Calculated properties

At the r2SCAN meta-GGA level, LuNiP [P-6m2] shows a shear modulus of 74 GPa and a Young's modulus E of 190 GPa.